When cubic Y4As3N (#221) is calculated with r2SCAN, the maximum zone-centre vibrational frequency of the computational cell is 238.0 cm^-1. We ran r2SCAN on orthorhombic WTiSiGe3 (#38) and found that its enthalpy of formation is -0.13 eV/atom. We ran HSE06 on tetragonal RuZn2 (#123) and found that its elastic stiffness constant C44 is 60.81 GPa, its Poisson's ratio νH in the Hill approximation is 0.312, its longitudinal acoustic velocity (polycrystalline average) is 4.996 km/s, its vt (polycrystal) is 2.610 km/s and its Debye temperature from elastic constants is 336.7 K. When TeCl3 (Cm) is calculated with MACE-MPA-0+D3(BJ) (machine-learned potential) (remark: without LO-TO splitting), the maximum zone-center phonon frequency (no LO-TO splitting) is 309 cm^-1.